Calculated properties

Q: What does SG4 give for magnesium at the calcium position (13-fold site) in In2Ca4O (space group I41/amd) (1 out of 16)?
A: The density of states within about 0.4 eV of the Fermi energy is 0.329 states/eV per atom.

Q: What does MS-PBEl give for tetragonal Al3PdCe (100) (d_slab = 10.6 Å)?
A: The density of states within about 0.2 eV of the Fermi energy is 1.513 states/eV per atom.

Task: estimate the LDA result for a neutral zinc-on-titanium antisite defect (11-fold site) in ZnTi6Te2 (space group P-62m) (27-atom simulation cell).
Answer: density of states within about 0.4 eV of the Fermi energy 0.881 states/eV per atom

Task: estimate the SevenNet-l3i5 (machine-learned potential) result for ZnSnCdO3 (space group P21/m).
Answer: lowest zone-center optical phonon frequency (negative if imaginary) 49.13 1/cm